Q: What does r2SCAN + transition-state theory give for H at an interstitial site in amorphous Sn-Zn oxide (Sn:Zn = 1:2 at. ratio) (154-atom supercell, sample 1) (remark: a learned potential made the glass; not checked against measurements)?
A: The isotope ratio of diffusion coefficients D_H/D_D at T = 100 °C is 1.8, the isotope ratio of diffusion coefficients D_H/D_D at T = 200 °C is 1.8, the isotope ratio of diffusion coefficients D_H/D_D at T = 300 °C is 1.7 and the isotope ratio of diffusion coefficients D_H/D_D at T = 400 °C is 1.6.

Q: What does r2SCAN + transition-state theory give for amorphous InGaZnO₄ containing an H_i defect (168-atom supercell, sample 7) (remark: a learned potential made the glass; not checked against measurements)?
A: The isotope ratio of diffusion coefficients D_H/D_D at T = 100 °C is 3.8, the isotope ratio of diffusion coefficients D_H/D_D at T = 200 °C is 2.9, the isotope ratio of diffusion coefficients D_H/D_D at T = 300 °C is 2.4 and the isotope ratio of diffusion coefficients D_H/D_D at T = 400 °C is 2.1.

Task: estimate the r2SCAN + transition-state theory result for amorphous SnO₂ containing an H_i defect (156-atom supercell, sample 3) (remark: a learned potential made the glass; not checked against measurements).
Answer: isotope ratio of diffusion coefficients D_H/D_D at T = 100 °C 1.9, isotope ratio of diffusion coefficients D_H/D_D at T = 200 °C 1.6, isotope ratio of diffusion coefficients D_H/D_D at T = 300 °C 1.5 and isotope ratio of diffusion coefficients D_H/D_D at T = 400 °C 1.5

Q: What does r2SCAN + transition-state theory give for interstitial H in amorphous In-Sn-Zn oxide (In:Sn:Zn = 1:1:1) (150-atom sample no. 5) (remark: a learned potential made the glass; not checked against measurements)?
A: The isotope ratio of diffusion coefficients D_H/D_D at T = 100 °C is 1.7, the isotope ratio of diffusion coefficients D_H/D_D at T = 200 °C is 1.6, the isotope ratio of diffusion coefficients D_H/D_D at T = 300 °C is 1.6 and the isotope ratio of diffusion coefficients D_H/D_D at T = 400 °C is 1.5.